BiCuO2 (Immm, No. 71), -1.5% (010) biaxial strain by HSE06 -> theoretical energy band gap 1.64 eV
Hf3V2Se8Te2 (P3m1), +0.75% uniaxial strain along [1-100] by PBE+D3(BJ) -> net magnetization 0.15 μB/atom
ZrSnS2Se2 (C2) by PET-OMat-S (machine-learned potential) -> atomic volume 33.4 Å³/atom
ordered ZnS0.5Se0.5 (R3m, No. 160) by PET-OMat-S (machine-learned potential) -> arithmetic mean of the Voigt and Reuss shear moduli 30.45 GPa, VRH Young's modulus 78.40 GPa, total energy with respect to the Cm structure 4.80 meV per atom
Ge2MoSi2W (Amm2, No. 38), +3% (001) biaxial strain by GGA-PBE -> E(ε) − E(0) 32.28 meV per atom, average in-plane normal stress (+ tensile, − compressive) 11.28 GPa
tetragonal HfO2 by GW (G0W0@PBE) -> theoretical Eg^dir 6.386 eV; vs experiment: HfO2 (phase not stated): smallest direct gap = 5.9 eV
magnetite (Fe3O4), +1.6% (001) biaxial strain by GGA-PBEsol -> D(E) averaged from about 0.4 eV below to about 0.4 eV above EF 0.457 states/eV per atom, largest local spin magnetic moment μ_spin 3.356 μ_B, E(ε) − E(0) 3.475 meV per atom, average in-plane normal stress (+ tensile, − compressive) 3.329 GPa; vs experiment: unstrained Fe3O4 (Fd-3m): ordered moment = 3.82 μB (for Fe, A site, polarized neutron diffraction)
CdCl2-type Cl2Ni (R-3m, No. 166), -1% (0001) biaxial strain by rev-vdW-DF2 -> a-axis lattice constant 3.414 Å, lattice parameter c 17.07 Å, crystal density 3.745 g cm⁻³, average nearest-neighbor distance 2.375 Å, minimum distance from Ni to its nearest neighbors 2.375 Å, longest Ni–X distance (X = first-shell neighbor) 2.375 Å; vs experiment: unstrained Cl2Ni (CdCl2 type, R-3m): a = 3.481, c = 17.3 Å (298 K); unstrained Cl2Ni (hexagonal, R-3m): density = 3.55 g/cm³ (298 K)